Calculated properties

According to r²SCAN, a neutral Mg vacancy (site 2 of 2) in MgCd2S3 in Cm (36-atom cell) has an average nearest-neighbor outward relaxation at the defect site of 0.049 angstrom and a maximum host-atom displacement of 0.143 angstrom.

According to HSE12s, the (100) facet of Ag1 Al1 Mg2 S4 in I-42m (film thickness 11.3 Å) has an ionisation energy of 6.98 eV.